compound & space group & system & functional & remark & result & experiment \\
\hline
SnSeS & Imma, #74 & (110) facet, 13.5 Å thick film & DFT-LDA & doubtful: it includes the strain energy of another functional's geometry & E$_{surf}$ 0.4 J m-2 & - \\
TiGaCl6 & R3 & sheet, 2 layers & HSE06 hybrid DFT & - & largest local magnetic moment (spin contribution) 0.808 μB & - \\
Al$_2$PAs & Pmc2$_1$, #26 & - & DFT (PBE) & - & static relative permittivity 11 & - \\
ScInN2 & P4/mmm & - & DFT (PBE) & - & bulk elastic modulus 178 GPa & - \\
ZrTaS$_4$ & P2/m, #10 & sheet, layer number N = 1 & PBE+D3(BJ) & - & mean distance to the closest neighbouring atom 2.488 Å; thickness t measured between outermost atomic centres 3.048 Å; lattice constant a 3.469 Å; b lattice parameter 6.045 Å & - \\
WMoSe$_4$ & Pmmn, #59 & sheet, layer number N = 1 & PBE0@PBE & - & electron affinity 3.0 eV & - \\
CoCuAl & F-43m, #216 & (110) facet, 3.9 Å thick film & DFT (PBE) & - & total magnetic moment per atom 0.3 μB/atom & - \\
GeSb$_2$Te$_4$ & R3m, #160 & sheet, 2-layer & rev-vdW-DF2 & doubtful & work function φ 5.3 eV & - \\
chalcopyrite AgInS$_2$ & - & Zn at the Ag position, 1-in-8 replacement & MACE-MPA-0 (machine-learned potential) & - & substitutional energy -0.7 eV & - \\
HP3-SiS$_2$ & - & (110) facet, 14.0 Å thick film & HSE06@PBE & - & electron affinity 3.9 eV & - \\
CoAgCu & P2$_1$/m, #11 & (010) facet, 6.7 Å thick film & EAM (force field) & - & E$_{surf}$ 1.4 J m-2 & - \\
rutile HfO2 & P42/mnm & (001) surface, 8.0 Å film & DFT (PBE) & - & calculated bandgap 3.3 eV & HfO2 (phase not stated): band gap = 6.0 eV (gate dielectric) \\
NaLiMn$_2$S$_4$ & Pmm2, #25 & As at the S position (site 1 of 4), 12.5% As doping & DFT (PBE) & not the ground state & lattice constant a 3.520 Å; b lattice parameter 5.231 Å; c lattice constant 7.770 Å; average distance from the impurity site to the 2 nearest atoms 2.468 Å; relative change in volume per atom 1.490 % & - \\
AgSe & F-43m, #216 & Li at the Ag position, 1-in-16 replacement & DFT (PBE) & - & lattice constant a 5.953 Å; average distance from the impurity site to the 4 nearest atoms 2.579 Å; relative change in volume per atom -0.545 % & - \\
GaSb & - & (10-10) film, t ≈ 8 Å, outermost Sb atoms replaced with As & PBE0@PBE & - & calculated E$_g$^dir 2.025 eV & - \\
W$_3$Mo$_2$ & C2/m, #12 & - & rev-vdW-DF2 & - & electronic DOS in a window of about ±0.2 eV centered on the Fermi energy 0.520 states/eV per atom & - \\